crystal, symmetry, case, functional, result
Pb8S7Se, P2/m, -1.5% biaxial strain in the (001) plane, r2SCAN, longest distance from S to its first shell of neighbours 3.002 Å; strain normal to the (001) plane 1.533 %
ordered WS1.5Se0.5, Cm, "(100) biaxial strain, ε = +2%", PBE+D3(BJ), longest distance from S to its first shell of neighbours 2.427 Å; strain normal to the (100) plane -1.048 %
MnSO4, Cmcm, +2.4% [010] uniaxial strain, PBE, longest distance from S to its first shell of neighbours 1.514 Å; mean transverse strain -0.560 %
ordered MoS0.5Se1.5, Pmn21, "(001) biaxial strain, ε = -0.8%", r2SCAN+D3(BJ), longest distance from S to its first shell of neighbours 2.401 Å; strain normal to the (001) plane 0.385 %
β-Li2SO4, -, -1.5% [010] uniaxial strain, r2SCAN, longest distance from S to its first shell of neighbours 1.483 Å; mean transverse strain 0.504 %
Hf2Sn2SeS7, P1, +0.5% biaxial strain in the (001) plane, PBEsol, longest distance from S to its first shell of neighbours 2.852 Å; strain normal to the (001) plane -0.415 %
Na6AsPS4Se4, P1, "(001) biaxial strain, ε = -1%", PBEsol, longest distance from S to its first shell of neighbours 2.198 Å; strain normal to the (001) plane 0.902 %
demicheleite-(Cl) (BiSCl), -, -, PBE+D3(BJ), longest distance from S to its first shell of neighbours 2.717 Å
ordered PdSe1.5S0.5, P21, -1% [010] uniaxial strain, rev-vdW-DF2, longest distance from S to its first shell of neighbours 2.381 Å; mean transverse strain 0.707 %
NbWS4, Cm, -3% uniaxial strain along [010], r2SCAN+D3(BJ), longest distance from S to its first shell of neighbours 2.479 Å; mean transverse strain 0.522 %
ordered W0.75Mo0.25S0.75Se1.25, Cm, "(100) biaxial strain, ε = -1.6%", PBE+D3(BJ), longest distance from S to its first shell of neighbours 2.407 Å; strain normal to the (100) plane 0.602 %
ordered ZnS0.875Se0.125, Pm, -1.5% [010] uniaxial strain, PBE, longest distance from S to its first shell of neighbours 2.379 Å; mean transverse strain 0.420 %